DFT results

formula  space group  case  functional  calculated Eg [eV]
Ni4W  I4/m  -  HSE06  0.0
ZrTiW  Imma  -  HSE06  0.0
Ag2B2Te3Se  C2  -  TPSS  0.9
Bi2O2Se (bismuth oxyselenide)  I4/mmm  [001], [110] shear strain component = +3%  PBE0  1.8